Simulation summary

With r²SCAN, we obtain for SmMnGaAlGe (P4/nmm) a volume of 18.9 Å3/atom.

Calculations on Be2InSi2N5 (P21) with r²SCAN yield a volume of 9.7 Å3/atom.

Calculations on FeAgAl₂ (C2/m) with r²SCAN yield a volume of 14.4 Å3/atom.

With r²SCAN+rVV10, we obtain for NbS3 (P21/m) a volume of 18.6 Å3/atom.

Calculations on Ni₂Se₃ (P6₃/mmc) with r²SCAN+rVV10 yield a volume of 16.9 Å3/atom.

Calculations on LiSrCuO₂ (C2/c) (no spin) with r²SCAN yield a volume of 13.5 Å3/atom.

With r²SCAN, we obtain for LuZrO₃F (P2₁) a volume of 12.4 Å3/atom.

With r²SCAN, we obtain for Mn₇C (C2/m) a volume of 12.9 Å3/atom.

With r²SCAN, we obtain for Zn2CrN3 (Cmc21) a volume of 11.3 Å3/atom.

Calculations on BaGa2GeTe5 (P-1) with r²SCAN yield a volume of 36.8 Å3/atom.

With r²SCAN, we obtain for CrRhGe (P6̄2m) a volume of 14.8 Å3/atom.

Calculations on ordered W₀.₅Mo₁.₅N₃ (P6̄2m) with r²SCAN yield a volume of 11.0 Å3/atom.

With r²SCAN, we obtain for Li6Ni2CuN3 (P-3m1) a volume of 10.6 Å3/atom.

Calculations on Nb₆C (P4/mmm) with r²SCAN yield a volume of 16.4 Å3/atom.

With r²SCAN+rVV10, we obtain for ZrMo₂O₆ (P2₁/c) a volume of 11.2 Å3/atom.

With r²SCAN+rVV10, we obtain for Ba₂Mg₃O₅ (Pmmn) a volume of 13.8 Å3/atom.